r2SCAN+rVV10 predicts that YbB4 (P4/mbm) has a shear modulus of 138 GPa and a Young's modulus of 325 GPa. r²SCAN gives UAl2Ge (P4/mmm) a shear modulus of 66 GPa and a Young's modulus of 159 GPa. r2SCAN+rVV10 predicts that CrTeBr (Pmmn) has a shear modulus of 20 GPa and a Young's modulus of 49 GPa. r²SCAN gives SrNiAl2 (Cmcm) a shear modulus of 40 GPa and a Young's modulus of 99 GPa.